Calculated properties

At the DFT-r2SCAN level, MgZn3S3Te (P3m1) shows a lowest zone-center optical phonon frequency (negative if imaginary) of 40.35 cm⁻¹.
According to MS1, BaSrPdAg (Amm2) (-1% biaxial strain in the (001) plane) has an atomic volume of 31.5 Å³/atom.